| Compound | Symmetry | System | Method | Remark | Result |
|---|---|---|---|---|---|
| amorphous mixed oxide of indium, gallium and zinc in the atomic proportions 2:1:2 | - | O atom (bonded to 3 In and 1 Ga at 1.89 to 2.28 Å), quenched sample no. 3, free of defects | r²SCAN with semicore states | such values missed their lab check; a learned potential made the glass | ¹⁷O QCC (C_Q) 2.11 MHz |
| H2 adsorbed on the Cl-precovered Al-terminated θ-CuAl2(001) surface (9.6 Cl atoms/nm²) | - | in-plane cell area 1.46 nm² | r²SCAN+rVV10//rev-vdW-DF2 | the same calculation in rev-vdW-DF2 missed its lab check on clean surfaces; the surface itself rearranges; the layer has a lower arrangement that the search missed; may include a further rebuilding of the surface | adsorbate binding energy (negative = attractive) -0.08 eV; coverage-induced change in adsorption energy from the clean surface (positive if weaker) -0.04 eV |
| Si2 adsorbed on the Co/Si-terminated CoSi(100) surface | - | - | RPBE//rev-vdW-DF2 | the same calculation in rev-vdW-DF2 missed its lab check | energy of formation from SiH4(g) and H2(g) -0.44 eV |
| 4H-silicon carbide | #186 | Pd atom occupying a C lattice site, polytype 4H, site C_h, q = +2, N_def = 1E20 cm^-3, carrier scattering excluded | PBEsol (partly with r²SCAN force constants) + T-matrix and Boltzmann transport | the same calculation in r2SCAN missed its lab check on dopants that give free carriers; from a small supercell, whose images affect the defect strongly | average phonon-defect scattering rate at 2 THz due to the mass difference only 1.2 ns⁻¹; average phonon-defect scattering rate at 3 THz due to the mass difference only 9.4 ns⁻¹; average phonon-defect scattering rate at 4 THz due to the mass difference only 66 ns⁻¹; average phonon-defect scattering rate at 6 THz due to the mass difference only 260 ns⁻¹; average phonon-defect scattering rate at 8 THz due to the mass difference only 74 ns⁻¹; average phonon-defect scattering rate at 12 THz due to the mass difference only 80 ns⁻¹ |
| elementary step CH2CH* + * → CH2C* + H* on Co(0001) | - | - | rev-vdW-DF2 | - | TS C···H distance (bond cleavage) 1.60 Å; rigid-slab imaginary frequency at the first-order saddle point, given as a positive number 723 1/cm; net adsorbate charge at the transition state from Bader analysis -0.54 e; zero-point vibrational energy correction to the forward reaction barrier -0.10 eV |
| Sn_In + H near the a-Al2O3/bixbyite-In2O3(001) interface | - | 3.7 Å from interface 1, on the bixbyite In2O3 side | HSE06 hybrid DFT | one site in one model; shallow levels aren't counted | energetically favored defect charge across the full bandgap of bixbyite In2O3 2 e |
| gas-phase ion-pair dissociation e⁻ + GeBr2I → GeBr2⁺ + I⁻ + e⁻ | - | - | B2GP-PLYP-D3(BJ)//ωB97X-D3(BJ) | not checked against measurements | 0 K thermochemical threshold energy 7.60 eV |
| the first transition state in the aqueous cleavage of the Si-N bond of Si(OH)3-NH2 (a cluster model of silicon nitride) by F⁻ | - | 3 further explicit waters, etchant at 1 mol/L, associative path; at this point: Si-F forms | B3LYP-D4/C-PCM | - | interatomic distance r(Si-N) for the bond to the departing group 1.731 Å; magnitude of the unstable-mode frequency 161 1/cm; Si-F distance (forming bond) 2.242 Å; angle of the bond being formed to the leaving-group bond 82 degrees |
| reaction of H2O2 with SiH(OH)(SiH3)(OSiH3) in water to give H2O and Si(OH)2(SiH3)(OSiH3) | - | purely implicit solvation in pure water, undissociated molecules at 1 M | LC-ωPBE-D3(BJ)/SMD//B3LYP-D4 | checked against only a few measurements | reaction Gibbs energy ΔrG at 25 °C -449.3 kJ/mol |
| metathesis reaction MoO2Br2 + Al(CH3)2Cl → MoO2BrCl + Al(CH3)2Br in the gas phase | - | - | PBE0-D3(BJ)//ωB97X-D3(BJ) | not checked against measurements | reaction enthalpy ΔHr (298 K) 5.2 kJ/mol |
| amorphous InGaZnO4 (cooled at 3 K/ps) | - | In atom (bonded to 6 O at 2.10 to 2.51 Å), defect-free, quenched sample 3 | HSE06 on r²SCAN geometries | such values missed their lab check, which had only other elements; a learned potential made the glass | QCC C_Q for In-115 -273 MHz |
| c-indium oxide | - | B at an interstitial site, +3 charge state, excluding phonon scattering by free carriers | PBEsol (partly with r²SCAN force constants) + T-matrix and Boltzmann transport | the same calculation in r2SCAN missed its lab check on dopants that give free carriers; the defect's scattering is probably a little low | defect density threshold for 10% suppression of κph at room temperature 2.2e+19 cm^-3; defect density threshold for 50% suppression of κph at room temperature 4e+20 cm^-3 |
| Si(100)-(2×1):Cl with one Cl per dimer atom | - | reaction Cl* + PH3 → PH2* + HCl, A = 1.18 nm² per cell | ωB97M-V//r²SCAN+rVV10 | r2SCAN+rVV10 missed its lab check on barriers | Ea from the adsorbed state 1.13 eV; ETS relative to the separated reactants 0.97 eV |
| one H-for-Al substitution 4.0 Å deep in Al3Ta(110) with Al termination | - | H sits at the side of the vacancy, whose formation is included | BEEF-vdW on rescaled rev-vdW-DF2 geometries | the same calculation in rev-vdW-DF2 missed its lab check on pure metals | substitution energy (H taken from gaseous ½ H2, Al returned to solid Al) 2.00 eV |
| PH3 on α-cristobalite SiO2 (101) with 4.9 CH3 groups bonded to Si per square nanometre | - | molecular adsorption, coverage 0.61 nm⁻² | ωB97M-V//r²SCAN+rVV10 | not checked against measurements | electronic adsorption energy ΔE_ads, exothermic negative -0.19 eV |
| 2H-MoS2 | P63/mmc | Nb on Mo's site | DD-RSH-CAM | may be too deep; less sure for a partly filled d or f shell; this method missed its lab check | (1−/0) acceptor level above the valence band 0.16 eV; (1−/0) acceptor level below the conduction band 1.30 eV |